Compound; Space group; System; Functional; Surface energy [J/m2]
KTlCS3; Cc; (100) surface; r2SCAN+rVV10; 0.24
ScAg3Hg2; P21/m; (10-1) surface; DFT-r2SCAN; 0.95